First-principles data

transition-state theory on r2SCAN+rVV10 run on hydroxylated monoclinic HfO2(-111), with 2.3 terminal OH and 2.3 bridging OH per nm², reaction O-H* + Hf(NEtMe)4 → O-Hf(NEtMe)3* + HNEtMe (Hf(NEtMe)4 = tetrakis(ethylmethylamido)hafnium), 1.31 nm² cell, gas at 10 Pa (remark: this method missed its lab check on sticking probabilities) finished: Arrhenius activation energy of the surface reaction starting from the adsorbed state at 250 °C = 0.13 eV, log10 of the pre-exponential factor for the reaction from the adsorbed state in s⁻¹ at 250 °C = 12.2, log10 of the rate constant from the adsorbed state in s⁻¹ at 250 °C = 11.0, log10 k_r (reverse reaction, k_r in s⁻¹) at 250 °C = 4.7, log10 of the reactive sticking probability at 250 °C = 0.0
transition-state theory on r2SCAN+rVV10 run on clean Cu(100) surface, reaction MoCl5 → MoCl4* + Cl*, surface cell area 1.01 nm², p = 10 Pa (remark: this method missed its lab check on sticking probabilities; the saddle may be that of another motion) finished: Arrhenius activation energy of the surface reaction starting from the adsorbed state at 250 °C = 0.25 eV, log10 of the pre-exponential factor for the reaction from the adsorbed state in s⁻¹ at 250 °C = 12.9, log10 of the rate constant from the adsorbed state in s⁻¹ at 250 °C = 10.5, log10 k_r (reverse reaction, k_r in s⁻¹) at 250 °C = 6.2, log10(r_fwd / s⁻¹) per site at 250 °C, reverse reaction neglected = 4.1
transition-state theory on r2SCAN+rVV10 run on α-cristobalite SiO2(101) with 4.9 Cl per nm², reaction Cl* + RuO4 → RuO4Cl* (bound by one of its O in the place of that Cl), 1.63 nm² cell, gas at 10 Pa (remark: this method missed its lab check on sticking probabilities) finished: Arrhenius activation energy of the surface reaction starting from the adsorbed state at 250 °C = 1.32 eV, log10 of the pre-exponential factor for the reaction from the adsorbed state in s⁻¹ at 250 °C = 11.3, log10 of the rate constant from the adsorbed state in s⁻¹ at 250 °C = -1.4, log10 k_r (reverse reaction, k_r in s⁻¹) at 250 °C = 5.6, log10(r_fwd / s⁻¹) per site at 250 °C, reverse reaction neglected = -9.5
transition-state theory on rev-vdW-DF2//r2SCAN+rVV10 run on bare (100) face of TiN, reaction [C5H7O2]* + Ru(cymene)(chd) → [C5H7O2]Ru(cymene)* + chd (Ru(cymene)(chd) = (1,3-cyclohexadiene)(p-cymene)ruthenium) at a full inhibitor layer of acetylacetone (enol) (bound by Hacac → C5H7O2* + ½ H2; 3.4 per nm²), less one molecule per cell,, surface cell area 1.78 nm², p = 10 Pa (remark: not checked against measurements; a higher saddle may lie on the way; from a constrained structure, not a true saddle; its electronic state is in doubt; with estimated vibrations) finished: Arrhenius activation energy of the surface reaction starting from the adsorbed state at 250 °C = 2.92 eV, log10 of the rate constant from the adsorbed state in s⁻¹ at 250 °C = -15.6
transition-state theory on optB88-vdW//r2SCAN+rVV10 run on clean W(110) surface, reaction Hf(OiPr)4 → C12H27HfO4* + H* (by C-H scission; Hf(OiPr)4 = tetraisopropoxohafnium) at a full inhibitor layer of butanethiol (bound by BuSH → C4H9S* + ½ H2; 6.1 per nm²), less one molecule per cell,, surface cell area 1.48 nm², p = 10 Pa (remark: not checked against measurements; the reference layer relaxed to a lower form; with estimated vibrations) finished: Arrhenius activation energy of the surface reaction starting from the adsorbed state at 250 °C = 1.31 eV, log10 of the rate constant from the adsorbed state in s⁻¹ at 250 °C = -3.0, log10 k_r (reverse reaction, k_r in s⁻¹) at 250 °C = 9.1, log10 of the reactive sticking probability at 250 °C = -13.8